Crystal & Symmetry & Functional & Average volume per atom [Å3/atom] \\
\hline
InAlO$_3$ & #8 & revPBE & 11.8 \\